Computed values

1. 4H-SiC, vanadium dopant on a Si site, 4H polytype, quasi-cubic Si site, q = -1, spin moment 2 μ$_{B}$, defect density 1e20 cm⁻³, without phonon-carrier scattering: PBEsol (partly with r2SCAN force constants) + T-matrix and Boltzmann transport (remark: the same calculation in r2SCAN missed its lab check on dopants that give free carriers; the defect's scattering is probably a little low; leaves out scattering by the defect's spin or reorientation; from a small supercell, whose images affect the defect strongly; sensitive to a small gap between the defect's levels) lattice thermal conductivity at 300 K (perpendicular to c) 207 W/(m K), lattice thermal conductivity at 300 K (along c) 179 W/(m K)